Q: What does LDA give for TaNbN2 (#44) (periodic 3/3 multilayer)?
A: The effective mass of electrons is 0.48 m₀.

Task: estimate the optB88-vdW result for KLaHfTiO6 (#6) (periodic 1/1 multilayer).
Answer: effective mass of electrons 1.13 m₀

Task: estimate the PBEsol result for InScGaAlO6 (#146) (periodic 1/1 multilayer).
Answer: effective mass of electrons 0.32 m₀

Q: What does PBEsol give for InGa2AlAs2P2 (#6) (periodic 2/2 multilayer)?
A: The effective mass of electrons is 0.08 m₀.